{"compound": "α-cristobalite SiO2(101) with 4.9 single silanols per nm²", "system": "reaction O-Hf(NEtMe)3* → O-Hf(NEtMe)(NMeCHMe)* + HNEtMe (hydrogen transfer between ligands; following O-H* + Hf(NEtMe)4 → O-Hf(NEtMe)3* + HNEtMe; the grafted Hf is bonded to one O and one OH of the surface), 1.63 nm² cell", "method": "r2SCAN+rVV10", "remark": "not checked against measurements", "reaction energy to separated products at the most favorable site found [eV]": 2.39}
{"compound": "wurtzite AlN with Mg on 8.33% of the cation sites and Zr on 8.33% of the cation sites", "system": "(0001) film at -2% biaxial strain, one quasi-random Al40Mg4Zr4N48 cell", "method": "LDA", "remark": "not checked against measurements", "open-circuit LA velocity along c, v_L^D [km/s]": 10.09}
{"compound": "single nitrogen atom on the (111) face of aluminum", "method": "PBEsol", "remark": "the same calculation in r2SCAN+rVV10 missed its lab check on barriers", "hopping diffusion barrier E_hop along the lowest-barrier direction [eV]": 0.733}
{"compound": "2H-aluminium nitride", "system": "Ni_{Al} defect, net spin 2 μB at charge +1 and 3 μB at charge 0", "method": "HSE06", "remark": "such values missed their lab check", "reorganisation energy λ for q = +1, starting at the q = 0 equilibrium geometry [eV]": 0.47, "electron–phonon coupling strength (Huang–Rhys factor) in charge state +1, from the geometry of charge state 0": 6.7, "effective phonon energy at charge +1, +1/0 configuration coordinate [meV]": 54, "reorganisation energy λ for q = 0, starting at the q = +1 equilibrium geometry [eV]": 0.53, "electron–phonon coupling strength (Huang–Rhys factor) in charge state 0, from the geometry of charge state +1": 7.4, "effective phonon energy at charge 0, +1/0 configuration coordinate [meV]": 59}
{"compound": "an isolated pair of neutral S and Pt atoms", "system": "lowest electronic state found, relative to the separate atoms", "method": "scalar-relativistic LDA", "remark": "not checked against measurements", "interaction energy at a separation of 0.3 Å [eV]": 7300.3, "interaction energy at a separation of 0.35 Å [eV]": 4896.0, "interaction energy at a separation of 0.4 Å [eV]": 3392.8, "interaction energy at a separation of 0.45 Å [eV]": 2397.2, "interaction energy at a separation of 0.5 Å [eV]": 1727.6, "interaction energy at a separation of 0.6 Å [eV]": 955.9}
{"compound": "low-density non-crystalline InGaZnO4 (mass density 5.24 g/cm³)", "system": "O atom (bonded to 1 In, 1 Ga and 1 Zn; 3.12 Å from the defect) at an O vacancy (charge 0; the missing O was bonded to 2 In, 1 Ga and 1 Zn; nearest metals Ga at 1.6 Å, Zn at 1.7 Å, In at 2.5 Å, In at 3.2 Å and Ga at 3.8 Å)", "method": "LAK on r2SCAN geometries", "remark": "such values missed their lab check; a learned potential made the glass", "¹⁷O quadrupolar coupling constant C_Q [MHz]": 4.71}
{"compound": "product complex of the gas-phase protolysis Ru(C2H5)Cp(CO)2 + CH3OH → Ru(C2H5)(CH3O)(CO)2 + CpH", "system": "singlet", "method": "r2SCAN-D4//ωB97X-D3(BJ)", "remark": "not checked against measurements", "enthalpy at 298 K with respect to the infinitely separated reactants [kJ mol⁻¹]": 79.2}
{"compound": "reaction AlH2(hfac)* → AlH(hfac)* + H* on Al-terminated θ-CuAl2(001)", "system": "hfac: hexafluoroacetylacetonate", "method": "harmonic transition-state theory on optB88-vdW//rev-vdW-DF2", "remark": "the same calculation in rev-vdW-DF2 missed its lab check on barriers", "decadic logarithm of the forward rate coefficient in s⁻¹ at 200 °C": 6.7, "decadic logarithm of the forward rate coefficient in s⁻¹ at 300 °C": 7.8, "decadic logarithm of the forward rate coefficient in s⁻¹ at 400 °C": 8.7, "log10 k_b (s⁻¹ per site, unit coverages) at 300 °C": 7.4, "log10 γ at 300 °C, γ = reaction probability per gas-surface collision": 0.0}
{"compound": "H-terminated Si(001)-(2×1) with a subsurface C neighbour (one atom, just below the reaction site)", "system": "reaction H(g) + H* → H2(g) (abstraction by a radical) at a surface Si atom, 2.36 nm² cell", "method": "HSE06-D3(BJ)//r2SCAN+rVV10", "remark": "r2SCAN+rVV10 missed its lab check on barriers; no saddle was found", "energetic span of the reaction path, desorption included (largest rise from any state to a later one) [eV]": 0.07}
{"compound": "atomic H adsorbed on Mo(110) precovered with 8.0 Cl per nm²", "system": "1.12 nm² cell", "method": "r2SCAN+rVV10//rev-vdW-DF2", "remark": "the same calculation in rev-vdW-DF2 missed its lab check on clean surfaces", "E_f [reference species: H2(g)] [eV]": -0.56, "adsorption energy difference from the bare surface (positive if weaker) [eV]": 0.25}
{"compound": "a-Si3N4 surface bearing 4.3 NH2 groups and 4.3 NH groups per nm²", "system": "reaction Mo(CO)6 → Mo(CO)5* + CO at a full inhibitor layer of benzenethiol (bound by PhSH + NH2* → C6H5S* + NH3; 3.4 per nm²), less one molecule per cell,, 1.16 nm² cell, gas at 10 Pa", "method": "transition-state theory on optB88-vdW//r2SCAN+rVV10", "remark": "not checked against measurements; an unconfirmed saddle; its edge-sharing tetrahedra may be unusually reactive; one patch of a glass that a learned potential made; the slab has a lower form; with estimated vibrations", "log10(net TOF / s⁻¹) at 150 °C, without competing reactions": -9.7, "log10(net TOF / s⁻¹) at 250 °C, without competing reactions": -8.0, "log10(net TOF / s⁻¹) at 350 °C, without competing reactions": -6.8}
{"compound": "chlorine-transfer step Cp2ScCl* + AlI2* → Cp2Sc* + AlClI2* on Al3Sc(111) with Al/Sc termination", "method": "harmonic transition-state theory on optB88-vdW//rev-vdW-DF2", "remark": "the same calculation in rev-vdW-DF2 missed its lab check on barriers", "common logarithm of the rate constant of the forward reaction in s⁻¹ per site, at 200 °C and unit coverages": 9.1, "common logarithm of the rate constant of the forward reaction in s⁻¹ per site, at 300 °C and unit coverages": 9.7, "common logarithm of the rate constant of the forward reaction in s⁻¹ per site, at 400 °C and unit coverages": 10.2, "log10 k_b (s⁻¹ per site, unit coverages) at 300 °C": 10.5}